C (space group Fd-3m); BSE on r²SCAN; C K-edge linear dichroism: 0.00 Mb; energy of the first C K-edge peak below the conduction band minimum (BSE): -0.3 eV
Cu3In (space group I4/mmm); LDA; crystal density: 9.68 g/cc; E_compound − E_competing phases: 44 meV/atom; density of states at the Fermi level: 0.27 per eV per atom
Be3WN4 (space group P-43m); HSE06; volume per atom: 8.9 Å3/atom
PbLa2Se4 (space group I-42d); HSEsol, of the electrons alone, at long wavelengths; refractive index anisotropy (Δn): 0.073; refractive index n: 3.101
SiB4CP4 (space group R3m), temperature: 300; Boltzmann equation in r²SCAN; r2SCAN direction-averaged lattice thermal conductivity κ_L at room temperature: 329.3 W/m-K; lattice thermal conductivity along the least conductive direction at room temperature (BTE, r2SCAN): 240.48 W/m-K; lattice thermal conductivity anisotropy ratio κ_max/κ_min at room temperature (BTE, r2SCAN): 1.55; mean relative phonon linewidth at room temperature (BTE, r2SCAN): 0.15 %; off-diagonal share of the lattice thermal conductivity at room temperature from r2SCAN Boltzmann transport: 0.09 %
RhSiTe (space group P2_1/c); HSEsol; magnetic moment per atom: 0.00 μB/atom
ZnSiN2 (space group I-42d), temperature: 300; Boltzmann equation in PET-MAD, on a structure that the potential relaxed and DFT didn't; ratio of coherences' conductivity κ_C to total lattice thermal conductivity at room temperature (Boltzmann equation, machine-learned force field): 0.42 %; relative weight of the four-phonon channel in the scattering of phonons that carry heat, from MLIP-based Boltzmann transport at room temperature: 4.4 %; cutoff MFP giving half of the total lattice thermal conductivity at room temperature by the BTE with a machine-learned force field: 435.9 nm; BTE-calculated a-axis lattice thermal conductivity κ_L at room temperature using a machine learning potential (MLP): 51.08 W/m-K; κ_ph,b (300 K, MLIP + BTE): 51.08 W/m-K; lattice thermal conductivity along [001] at room temperature obtained by solving the BTE with MLIP force constants: 51.88 W/m-K
Sr4Dy4AgCu2AuTe6Se6 (space group Pm); Boltzmann equation in r²SCAN+rVV10; proportion of κ_lat due to interband phonon tunnelling at room temperature (r2SCAN with vdW interactions): 33 %; lattice thermal conductivity anisotropy ratio κ_max/κ_min at room temperature (BTE, r2SCAN): 2.49; lattice thermal conductivity along the least conductive direction at room temperature (BTE, r2SCAN): 0.39 W/m-K; mode-averaged phonon linewidth normalized by frequency at room temperature in r2SCAN with van der Waals corrections: 5.1 %; Tr(κ_L)/3 at room temperature from DFT (r2SCAN) and the Boltzmann transport equation: 0.64 W/m-K